(11-20) rhombohedral CIrV2 surface (space group R3m, rhombohedral), film thickness 5.6 Å
functional: HSEsol
average DOS within approximately ±0.2 eV of the Fermi level: 0.572 states/eV per atom

(101) tetragonal Al4Fe5W surface (space group P4/mmm, tetragonal), film thickness 8.5 Å
functional: r2SCAN meta-GGA
remark: doubtful: the cell isn't fully relaxed
surface energy γ: 2.19 J m⁻²

Rb2CuTaSe4 (space group Fddd)
functional: r2SCAN+SOC
remark: doubtful: it includes the strain energy of another functional's geometry
enthalpy of formation: -1.14 eV per atom

rhombohedral CdCs2K2P2 (space group R-3m, rhombohedral)
functional: WC
conduction-band effective mass: 0.31 m_0

tetragonal Ge2La2NSc2 (space group I4/mmm, tetragonal)
functional: PET-OMAD-S (machine-learned potential)
mean atomic volume: 21.6 Å³ per atom

rhombohedral Bi3Se4 (space group R-3m, rhombohedral), I_Se defect (6-fold site), on 1 of 16 sublattice sites
functional: HISS
average DOS within approximately ±0.4 eV of the Fermi level: 0.363 states/eV per atom

tetragonal Au2InZr3 (space group P4/mmm, tetragonal)
functional: r2SCAN+SOC
average DOS within approximately ±0.4 eV of the Fermi level: 0.853 states/eV per atom

(100) tetragonal PSe3Sn4 surface (space group I4/mmm, tetragonal), film thickness 11.6 Å
functional: HSE06 hybrid DFT
average DOS within approximately ±0.2 eV of the Fermi level: 0.298 states/eV per atom